| Formula | Symmetry | System | Method | Defect formation energy [eV] |
|---|---|---|---|---|
| MgLa2GeO6 | R-3 | neutral Mg-on-La antisite, 30-atom cell, from the pure elements | r2SCAN meta-GGA | 5.93 |
| LaNi6Cu6 | C2/m | neutral V_Ni defect (10-fold site), 26 atoms per supercell, pure elements as reference | DFT (PBEsol) | 1.43 |